DFT results

When V4Co2Ni2SiGe3 (space group Fmm2) is calculated with r²SCAN (remark: doubtful: it includes the strain energy of another functional's geometry), the energy of mixing from V2CoNiSi2 and V2CoNiGe2 in the P-4m2 structure is -1.366 meV/atom.